Calculated properties

Crystal	System	Functional	Remark	Result
amorphous In-Zn oxide (In:Zn = 1:2)	O atom (bonded to 1 In and 4 Zn; to 1 In and 3 Zn without the defect; 2.89 Å from the defect) at an O vacancy holding one H (charge +1; as H on metal; the missing O was bonded to 1 In and 3 Zn; nearest metals Zn at 1.9 Å, Zn at 2.0 Å, In at 2.3 Å, Zn at 2.6 Å and Zn at 3.4 Å)	LAK on r2SCAN geometries	such values missed their lab check; a learned potential made the glass	C_Q(¹⁷O) -2.07 MHz
amorphous Ga-Zn oxide (Ga:Zn = 1:2)	O atom (bonded to 1 Ga and 3 Zn at 1.87 to 2.06 Å), defect-free, quenched sample 4	r2SCAN with semicore states	such values missed their lab check; a learned potential made the glass	C_Q(¹⁷O) -2.33 MHz
a-InGaZnO4	O atom (bonded to 1 Ga and 2 Zn; 3.14 Å from the defect) at an O vacancy with one H 2.2 Å away (charge -1; as H on metal; the missing O was bonded to 1 Ga and 2 Zn; the metals nearest to the vacant site are Zn at 1.6 Å, Ga at 1.7 Å, Zn at 1.7 Å, Zn at 2.7 Å and Zn at 3.3 Å)	r2SCAN meta-GGA	such values missed their lab check; a learned potential made the glass; it may ionize in a larger cell; metals trap two of the electrons, and in HSE06 such forms are almost never as stable as charge +1	C_Q(¹⁷O) 4.10 MHz; asymmetry ηQ of the quadrupole coupling tensor 0.72
amorphous Ga-Zn oxide (Ga:Zn = 2:1)	O atom (bonded to 3 Ga; 2.47 Å from the defect) at interstitial H (charge -1; as H on metal; nearest metals Ga at 1.6 Å, Zn at 1.8 Å, Ga at 2.9 Å, Ga at 3.2 Å and Zn at 3.2 Å)	LAK on r2SCAN geometries	such values missed their lab check; a learned potential made the glass; usually not the lowest form at this charge	C_Q(¹⁷O) -4.33 MHz